Sc2ZrAs2Se2 (Pmmm), +3% biaxial strain in the (010) plane by PET-OMat-S (machine-learned potential) → E_strain 24.47 meV atom⁻¹, average in-plane normal stress (+ tensile, − compressive) 5.256 GPa
hcp Cu (P63/mmc), +1.2% biaxial strain in the (11-20) plane by DFT (PBE) (remark: doubtful) → E_strain 2.610 meV atom⁻¹